Computed values

r²SCAN+rVV10 gives pyridine adsorbed on clean Pt(111) (supercell area of 1.07 nm²) (remark: its electronic state is in doubt) a shortest C–Pt distance between the molecule and the surface (C in the molecule, Pt in the surface) of 2.15 Å, a shortest N–Pt distance between the molecule and the surface (N in the molecule, Pt in the surface) of 2.13 Å, a relative lengthening of the adsorbate's most stretched C-C bond on adsorption of 6 % and a Q_Bader(adsorbate) of -0.02 e.